Computed values

clean (111) surface of copper, RuO4 adsorbed on a full inhibitor layer of HCOOH (bound by HCOOH → CHO2* + ½ H2; 6.7 per nm²), less one molecule per cell,, 1.48 nm² periodic slab model by r²SCAN+rVV10 => nearest-neighbour distance from the molecule's O to surface Cu 1.89 angstrom, vertical distance of the precursor's Ru above the undisturbed layer's highest heavy atom 0.3 angstrom, Bader net charge of the adsorbate -1.14 e